Task: estimate the PBEsol (partly with r2SCAN force constants) + T-matrix and Boltzmann transport result for a substitutional Li impurity at the C site (Li_C) in β-SiC (defect charge +3, off-center Li resembling an interstitial next to a vacancy, scattering by free carriers excluded, 1e20 defects per cm³) (remark: the same calculation in r2SCAN missed its lab check on dopants that give free carriers; from a small supercell, whose images affect the defect strongly).
Answer: mean phonon-defect scattering rate from the mass change alone (2 THz) 0.0024 ns⁻¹, mean phonon-defect scattering rate from the mass change alone (3 THz) 0.012 ns⁻¹, mean phonon-defect scattering rate from the mass change alone (4 THz) 0.041 ns⁻¹, mean phonon-defect scattering rate from the mass change alone (6 THz) 0.23 ns⁻¹, mean phonon-defect scattering rate from the mass change alone (8 THz) 0.99 ns⁻¹ and mean phonon-defect scattering rate from the mass change alone (12 THz) 1.2 ns⁻¹